Calculated properties

We ran r2SCAN with spin–orbit coupling on Ti<sub>5</sub>Mn<sub>2</sub>Ga (No. 139) and found that its magnetocrystalline anisotropy constant is 0.099 MJ/m³, its magnetocrystalline anisotropy energy is 0.025 meV per magnetic atom, its anisotropy field B<sub>a</sub> is 0.71 T, its magnetic hardness parameter is 1.00, its upper bound on (BH)_max is 25 kJ/m³ and its μ₀M_spin is 0.35 T.

When NiPt2Au (R-3m) is calculated with r2SCAN with spin–orbit coupling, the magnetocrystalline anisotropy constant is 3.25 MJ/m³, the magnetocrystalline anisotropy energy is 1.2 meV per magnetic atom, the anisotropy field B<sub>a</sub> is 26 T, the magnetic hardness parameter is 6.36, the upper bound on (BH)_max is 20 kJ/m³ and the μ₀M_spin is 0.32 T.